r²SCAN-D4/SMD//B3LYP-D4 gives F⁻-mediated splitting of Si(GeH3)F2-GeH3 (SiGe model cluster) at its Si–Ge bond under aqueous conditions (3 extra explicit H2O, [etchant] = 1 M, associative pathway) (remark: this method missed its lab check; ωB97M-V's barriers for Ge and SiGe are far above those from measured etch rates) a ΔG‡ at 25 °C (maximum rise in G from the reactants or any prior minimum) of 43.4 kJ mol⁻¹ and a base-10 logarithm of the per-bond Eyring rate in s⁻¹ at 25 °C and an etchant concentration of 1 mol L⁻¹ of 5.2.
LC-ωPBE-D3(BJ)/SMD//B3LYP-D4 gives Si-N bond breaking by acid hydrolysis (H3O⁺ in water, Si3N4 cluster model Si(OH)3-NH2) (2 additional explicit waters, etchant concentration 1 mol/L, associative mechanism, alternative to the lowest-energy path located) (remark: this method missed its lab check; ωB97M-V's Si-N barriers are far below those from measured etch rates) a ΔG‡ at 25 °C (maximum rise in G from the reactants or any prior minimum) of 39.8 kJ mol⁻¹.
LC-ωPBE-D3(BJ)/SMD//B3LYP-D4 predicts that Si–O bond scission in aqueous Si(OH)2F-OSi(OH)3, a molecular model of SiO2, by H2O with the aid of NH3 (3 extra explicit H2O, [etchant] = 1 M, associative pathway) (remark: this method missed its lab check) has a ΔG‡ at 25 °C (maximum rise in G from the reactants or any prior minimum) of 46.1 kJ mol⁻¹ and a base-10 logarithm of the per-bond Eyring rate in s⁻¹ at 25 °C and an etchant concentration of 1 mol L⁻¹ of 4.7.
LC-ωPBE-D3(BJ)/SMD//B3LYP-D4 predicts that the aqueous cleavage of the Si-N bond of Si(OH)3-NHBH2 (a cluster model of SiBN) by HF2⁻ (3 further explicit waters, etchant at 1 mol/L, associative path) (remark: this method missed its lab check; ωB97M-V's Si-N barriers are far below those from measured etch rates) has a ΔG‡ at 25 °C (maximum rise in G from the reactants or any prior minimum) of 74.4 kJ mol⁻¹ and a base-10 logarithm of the per-bond Eyring rate in s⁻¹ at 25 °C and an etchant concentration of 1 mol L⁻¹ of -0.2.
LC-ωPBE-D3(BJ)/SMD//B3LYP-D4 predicts that the cleavage of the Ti-N bond by aqueous F⁻ in the Ti(OH)3-NH2 cluster model of an oxidized Ti nitride surface (extra explicit waters: 3, etchant: 1 M, path: new group binds to the metal first) (remark: this method missed its lab check; the metal has fewer neighbors than in many solids, so may react far more easily than its film; the metal may hold too few waters; ωB97M-V's barriers on metals are below measured ones) has a ΔG‡ at 25 °C (maximum rise in G from the reactants or any prior minimum) of 25.0 kJ mol⁻¹ and a base-10 logarithm of the per-bond Eyring rate in s⁻¹ at 25 °C and an etchant concentration of 1 mol L⁻¹ of 8.4.
ωB97M-V/C-PCM//B3LYP-D4 predicts that HF2⁻ attack on a Si(OH)F2-OSiH3 cluster representing SiO2 with Si–O bond rupture in aqueous medium (1 further explicit water, etchant at 1 mol/L, associative path) (remark: this method missed its lab check; with so few waters the separated reactants lie too high, so the etchant seems too reactive) has a ΔG‡ at 25 °C (maximum rise in G from the reactants or any prior minimum) of 43.9 kJ mol⁻¹ and a base-10 logarithm of the per-bond Eyring rate in s⁻¹ at 25 °C and an etchant concentration of 1 mol L⁻¹ of 5.1.
LC-ωPBE-D3(BJ)/SMD//B3LYP-D4 gives HF2⁻ attack on a SiF3-OSiH3 cluster representing SiO2 with Si–O bond rupture in aqueous medium (3 additional explicit waters, etchant concentration 1 mol/L, associative mechanism, alternative to the lowest-energy path located) (remark: this method missed its lab check; rough, as a constrained structure stands in for a saddle) a ΔG‡ at 25 °C (maximum rise in G from the reactants or any prior minimum) of 33.4 kJ mol⁻¹.
PBE0-D3(BJ)/SMD//B3LYP-D4 predicts that the aqueous cleavage of the Si-N bond of Si(NH2)2-NH in the ring Si(NH2)2NH(SiH2NH)2 (a cluster model of silicon nitride) by HF (3 further explicit waters, etchant at 1 mol/L, associative path) (remark: this method missed its lab check; probably overstates the barrier, as another protonated group would leave first; ωB97M-V's Si-N barriers are far below those from measured etch rates) has a ΔG‡ at 25 °C (maximum rise in G from the reactants or any prior minimum) of 39.0 kJ mol⁻¹ and a base-10 logarithm of the per-bond Eyring rate in s⁻¹ at 25 °C and an etchant concentration of 1 mol L⁻¹ of 6.0.